DFT results

When Al3NP2 (C222) is calculated with MACE-MPA-0 (machine-learned potential), the θD^el is 531.5 K.
We ran rev-vdW-DF2 on Ti5V2C2N5 (R3m) (+3% biaxial strain in the (0001) plane) and found that its calculated energy band gap is 0.00 eV.
We ran PBE on L11 PtAg (R-3m) and found that its electronic density of states near the Fermi level (within about 0.2 eV) is 0.414 states/eV per atom and its mean magnitude of the group velocity on the Fermi surface is 8.235 10⁵ m/s.
We ran MACE-MPA-0 (machine-learned potential) on Zr3N (R-3c) and found that its average volume per atom is 18.2 Å3/atom.
We ran PBEsol on a freestanding sheet of CoNiBr4 and found that its vacuum work function is 5.67 eV.
We ran WC on YSc3In2N6 (Cm) (-1.5% uniaxial strain along [100]) and found that its harmonic mean of the directional hole effective masses is 0.500 m_0.
When WVSe3Te (P3m1) (on the lattice of WMoSe3Te) is calculated with rev-vdW-DF2, the net magnetic moment μ is 0.14 μB/atom.
We ran PBE on Ga5AlAs3Sb3 (R3) and found that its electronic density of states near the Fermi level (within about 0.4 eV) is 0.042 states/eV per atom.
We ran r2SCAN on Ba3ZrTi2O9 (Pmm2) (at 16 GPa) and found that its distance from Zr to its farthest first-shell neighbor is 2.088 angstrom and its volumetric strain is -8.495 %.
When kesterite-type Cu2HgSnSe4 (+1% biaxial strain in the (001) plane) is calculated with PBEsol+D3(BJ), the energy relative to the unstrained structure is 0.715 meV atom⁻¹ and the mean biaxial stress (tension positive) is 0.468 GPa.
We ran PBE+D3(BJ) on SnTaSe4 (P-3m1) and found that its crystallographic density Dx is 7.457 g/cm^3, its ⟨dNN⟩ is 2.678 angstrom, its unit cell dimension a is 3.583 angstrom, its c lattice constant is 24.65 angstrom and its mean Ta-site bond distance (CN = 6) is 2.633 angstrom.
When a sheet of MoSeTe is calculated with LDA, the calculated minimum vertical band gap is 1.274 eV.
We ran PET-OMat-S (machine-learned potential) on Ga2TeS (Ima2) (+0.75% biaxial strain in the (001) plane) and found that its energy relative to the unstrained structure is 0.290 meV atom⁻¹ and its mean biaxial stress (tension positive) is 0.185 GPa.
We ran PBEsol on a freestanding sheet of ZrPtS2Se2 (remark: doubtful) and found that its ionization potential is 5.65 eV.
We ran PBE on Li5TaSe5 (C2/m) (remark: doubtful) and found that its harmonic mean of the directional hole effective masses is 0.714 m_0.
We ran LDA on ZrPtS4 (P2/m) (remark: doubtful: it includes the strain energy of another functional's geometry) and found that its ΔHf is -1.07 eV/atom.